DFT results

the gas-phase silylation WBr5 + SiH2Cl2 → W(SiHCl2)Br4 + HBr by ωB97X-D3(BJ) => reacting W-Br bond length in reactant 1 2.39 Å, first-reactant Mayer bond order for the W–Br bond that undergoes reaction 1.20, first reactant's Hirshfeld charge on tungsten 0.39 e, d(H–Si) of the reacting bond in the second reactant 1.47 Å, second-reactant Mayer bond order for the H–Si bond that undergoes reaction 0.94